Formula & Space group & System & Functional & Remark & Result \\
\hline
AlSiTe3 & C2/m & +1.5% biaxial strain in the (001) plane, other dimensions held & r²SCAN+rVV10 & - & mean NN distance 2.545 Å; shortest Al–neighbor distance in the first coordination shell 2.852 Å; maximum distance from Al to its first-shell neighbors 2.865 Å \\
TaPtGe & P21/m & on the lattice of VPtGe & GGA-PBEsol & - & mean NN distance 2.487 Å; mean bond length between the Ta site and its 12 nearest neighbours 2.731 Å \\
BaIrRhC2 & I-4m2 & on the lattice of BaIrRhB2 & r²SCAN & - & mean NN distance 2.409 Å; mean bond length between the C site and its 4 nearest neighbours 2.163 Å \\
AuCd2AlSe4 & I-42m & on the lattice of AgCd2AlSe4 & HSE & - & mean NN distance 2.506 Å; mean bond length between the Au site and its 4 nearest neighbours 2.662 Å \\
Rb2SrIn & P4/mmm & on the lattice of Ba2SrIn & r²SCAN & - & mean NN distance 3.875 Å; mean bond length between the Rb site and its 13 nearest neighbours 4.182 Å \\
ordered PbSnSeTe0.5S0.5 & Cm & +1.6% uniaxial strain along [010], other dimensions held & HSE & - & mean NN distance 2.912 Å; shortest Te–neighbor distance in the first coordination shell 3.043 Å; maximum distance from Te to its first-shell neighbors 3.359 Å \\
Cu4Sn & I4/m & +1.6% biaxial strain in the (001) plane, other dimensions held & r²SCAN & - & mean NN distance 2.588 Å; shortest Sn–neighbor distance in the first coordination shell 2.689 Å; maximum distance from Sn to its first-shell neighbors 2.741 Å \\
Zr3Ir2NiZnAl2 & Amm2 & on the lattice of Ti3Ir2NiZnAl2 & r²SCAN & - & mean NN distance 2.541 Å; mean bond length between the Zr site and its 13 nearest neighbours 2.816 Å \\
CuAu-ordered CuInS2 & P-4m2 & +3% biaxial strain in the (100) plane, other dimensions held & r²SCAN & - & mean NN distance 2.404 Å; shortest S–neighbor distance in the first coordination shell 2.359 Å; maximum distance from S to its first-shell neighbors 2.537 Å \\
ordered Zn0.5Hg0.5Te & P3m1 & +3% biaxial strain in the (11-20) plane, other dimensions held & r²SCAN & - & mean NN distance 2.773 Å; shortest Hg–neighbor distance in the first coordination shell 2.853 Å; maximum distance from Hg to its first-shell neighbors 2.897 Å \\
HfWZr2C4 & Pmmm & on the lattice of HfWTi2C4 & r²SCAN & - & mean NN distance 2.188 Å; mean bond length between the Zr site and its 6 nearest neighbours 2.206 Å \\
Sn7S3Se4 & R3m & on the lattice of Pb7S3Se4 & GGA-PBEsol & doubtful & mean NN distance 2.990 Å \\